Computed values

At the r2SCAN meta-GGA level, SrGeO2S [Cmcm] shows an enthalpy of formation of -2.04 eV per atom.
At the r2SCAN+rVV10 level, BiIn2S4 [P4/nnc] shows a magnitude of the S quadrupole coupling constant of 9.14 MHz and a max. NQR freq. (S) of 4.68 MHz.
According to r2SCAN meta-GGA, Ag3Mg2O12P3 [C2/c] has a band gap pressure coefficient of 7.6 meV/GPa, a calculated volume deformation potential of the band gap aV of -0.87 eV, a calculated dE_g^dir/d ln V of -0.89 eV, a logarithmic derivative of the magnetic moment with respect to volume of -0.81 and a B of 114 GPa.
According to r2SCAN meta-GGA, AlH6K2Li [R-3m] has a mean K Bader volume of 19.5 Å^3, a mean Li Bader volume of 3.6 Å^3, a mean Al Bader volume of 4.6 Å^3 and a mean H Bader volume of 12.3 Å^3.